Calculated properties

At the PBE level, a neutral N monovacancy (V_N) (site 1 of 4) in Zn₂SnGeN₄ in No. 7 (32-atom cell, from the pure elements) shows a formation energy of 1.7 eV.
According to PBE, a neutral O interstitial in stishovite (SiO2) in P42/mnm (24-atom cell, Si-rich) (remark: doubtful: it includes the strain energy of another functional's geometry) has a formation energy of 9.8 eV.
At the r²SCAN+rVV10 level, a neutral S vacancy in WMoSTe3 in P3m1 (24-atom cell, from the pure elements) shows a formation energy of 4.2 eV.
According to PET-OMat-S (machine-learned potential), a neutral Se monovacancy (V_Se) (site 1 of 3) in As₂Se₃ (diarsenic triselenide) in No. 12 (30-atom cell, Se-rich) (remark: doubtful: it includes the strain energy of another functional's geometry) has a formation energy of 1.2 eV.
According to PET-MAD-S 1.6+D3(BJ) (machine-learned potential), neutral Cu on the Se site (Cu_Se) in BaCu₂Se₂ in No. 139 (25-atom cell, from the pure elements) has a formation energy of 3.4 eV.
According to PBE, neutral Bi on the Sb site (Bi_Sb) (site 1 of 3) in a sheet of BiSb₃Se₆ (20-atom cell, from the pure elements) (remark: doubtful: it includes the strain energy of another functional's geometry) has a formation energy of -0.3 eV.
According to PBEsol, neutral interstitial N (Nᵢ) in hcp hafnium metal (36-atom cell, from the pure elements) has a formation energy of -4.3 eV.
According to PET-OMat-S (machine-learned potential), a neutral Cr vacancy in TaMo2CrN4 in P3m1 (32-atom cell, from the pure elements) has a formation energy of 0.3 eV.
According to r²SCAN, a neutral Mg monovacancy (V_Mg) (site 2 of 7) in LiMg₁₄Zr in No. 38 (32-atom cell, from the pure elements) has a formation energy of 1.0 eV.
According to BLYP, a neutral H interstitial in Nb2Cr2CN in P21/m (24-atom cell, from the pure elements) (remark: doubtful: it includes the strain energy of another functional's geometry) has a formation energy of 0.5 eV.
At the LDA level, a neutral Te monovacancy (V_Te) (next to 3 Hg and 1 Zn) in HgZnTe₂ in No. 160 (under +2.4% of biaxial strain in the (0001) plane ({111} on the underlying cubic axes), 28-atom cell, from the pure elements) (remark: doubtful: it includes the strain energy of another functional's geometry) shows a formation energy of 2.3 eV.
At the PBE level, a neutral Mg monovacancy (V_Mg) (5-fold site) in Mg₅Hg₃ in No. 193 (32-atom cell, Mg-rich) shows a formation energy of 1.0 eV.
According to PET-MAD-S 1.6 (machine-learned potential), a neutral Co vacancy (12-fold site) in Co2Al5 in P63/mmc (28-atom cell, Al-rich) has a formation energy of 0.8 eV.
At the r²SCAN level, a neutral Ti monovacancy (V_Ti) (next to 3 C and 3 N) in Hf₃Ti₃C₂N₄ in No. 8 (36-atom cell, from the pure elements) shows a formation energy of 4.8 eV.
According to PBEsol, neutral interstitial H (Hᵢ) in Ti₃VO₈ in No. 65 (24-atom cell, from the pure elements) has a formation energy of -0.3 eV.
At the PBE+D3 level, a neutral Te monovacancy (V_Te) in NaCl-type gallium monotelluride (32-atom cell, Ga-rich) (remark: doubtful: it includes the strain energy of another functional's geometry) shows a formation energy of 1.4 eV.
According to PBE, a neutral Y monovacancy (V_Y) in YNi₂B₂C (yttrium nickel borocarbide) in No. 139 (30-atom cell, from the pure elements) has a formation energy of 4.4 eV.
At the PBEsol level, a neutral Al monovacancy (V_Al) in LiAlH₄ (lithium alanate) in No. 35 (under +0.75% of biaxial strain in the (110) plane, 48-atom cell, from the pure elements) shows a formation energy of 6.3 eV.
According to MACE-MPA-0 (machine-learned potential), a neutral Si monovacancy (V_Si) in fluorite-type cobalt disilicide (24-atom cell, Co-rich) has a formation energy of 1.5 eV.
According to optB88-vdW, neutral Zn on the Mg site (Zn_Mg) in MgZnO₂ in No. 156 (36-atom cell, from the pure elements) (remark: doubtful: it includes the strain energy of another functional's geometry) has a formation energy of 2.7 eV.
According to PET-OMAD-S+D3(BJ) (machine-learned potential), a neutral N monovacancy (V_N) in Al₆PN₂As₃ in No. 157 (36-atom cell, from the pure elements) has a formation energy of 3.6 eV.
At the PET-OMAD-S (machine-learned potential) level, a neutral Ti monovacancy (V_Ti) in TiNbRu₂ in No. 123 (32-atom cell, from the pure elements) shows a formation energy of 2.5 eV.
At the r²SCAN+rVV10 level, neutral interstitial B (Bᵢ) in 6R-tantalum disulphide in No. 160 (24-atom cell, S-rich) shows a formation energy of 0.9 eV.
According to PBE, a neutral Au monovacancy (V_Au) in Au₂Ag in No. 71 (27-atom cell, Ag-rich) (remark: doubtful: it includes the strain energy of another functional's geometry) has a formation energy of 0.6 eV.
According to PBEsol, a neutral Ti vacancy (site 3 of 3) in TaTi3Si4 in Pmmm (32-atom cell, from the pure elements) has a formation energy of 2.1 eV.
At the r²SCAN level, a neutral Ti vacancy in Hf3Ti2Ga3 in P63/mcm (32-atom cell, from the pure elements) (remark: doubtful: it includes the strain energy of another functional's geometry) shows a formation energy of 3.4 eV.
According to PBE, neutral interstitial H (Hᵢ) in MgGeN₂ (magnesium germanium nitride) in No. 166 (28-atom cell, from the pure elements) has a formation energy of 2.5 eV.
At the SevenNet-l3i5 (machine-learned potential) level, neutral Mo on the Ti site (Mo_Ti) in TiMoNi₄ in No. 216 (24-atom cell, from the pure elements) shows a formation energy of 0.9 eV.
According to PBE, a neutral C monovacancy (V_C) (next to 2 Ta and 4 Zr) in ZrTaC₂ in No. 123 (under -1.6% of biaxial strain in the (001) plane, 32-atom cell, from the pure elements) has a formation energy of 0.8 eV.
According to WC, a neutral O monovacancy (V_O) (next to 1 Cd and 3 Mn) in Cd₂Mn₃O₈ in No. 186 (26-atom cell, from the pure elements) (remark: doubtful: it includes the strain energy of another functional's geometry) has a formation energy of 4.3 eV.
According to PBE, a neutral O monovacancy (V_O) (site 3 of 12) in ScAlGa₆O₁₂ in No. 1 (40-atom cell, from the pure elements) has a formation energy of 3.8 eV.
According to MACE-MPA-0 (machine-learned potential), a neutral O monovacancy (V_O) (next to 1 Ge, 1 Si and 1 Sn) in SnGe₂SiO₈ in No. 3 (24-atom cell, from the pure elements) has a formation energy of 4.1 eV.